Computed values

- trigonal Pt2NiCu9 in P-3m1: DFT-LDA electronic DOS in a window of about ±0.4 eV centered on the Fermi energy 0.584 states/eV per atom
- trigonal TaSi2 in P3_212, magnesium-on-tantalum substitution, site fraction 1/9: DFT (PBEsol) electronic DOS in a window of about ±0.4 eV centered on the Fermi energy 0.281 states/eV per atom
- triclinic In3Te2SeS in P-1: TM electronic DOS in a window of about ±0.4 eV centered on the Fermi energy 0.241 states/eV per atom
- cubic Pd3Sn2S2 in I2_13: WC electronic DOS in a window of about ±0.4 eV centered on the Fermi energy 0.344 states/eV per atom
- trigonal Nb2W4Mo3 in P-3m1, neutral tungsten-on-molybdenum antisite defect (next to 8 W), 36-atom host supercell: r2SCAN meta-GGA electronic DOS in a window of about ±0.4 eV centered on the Fermi energy 0.439 states/eV per atom
- cubic AuCuSi in F-43m, neutral vacant gold site, 24-atom host supercell: r2SCAN meta-GGA (remark: doubtful: the cell's symmetry or starting geometry may have kept it from a lower structure) electronic DOS in a window of about ±0.4 eV centered on the Fermi energy 0.368 states/eV per atom
- NbSn2S6, antimony-on-tin substitution in a sheet, site fraction 1/8: r2SCAN meta-GGA electronic DOS in a window of about ±0.4 eV centered on the Fermi energy 0.195 states/eV per atom
- trigonal Ta2V2CN3 in P3m1, neutral carbon-on-nitrogen antisite defect (site 1 of 3), 32-atom host supercell: vdW-DF2 electronic DOS in a window of about ±0.4 eV centered on the Fermi energy 0.728 states/eV per atom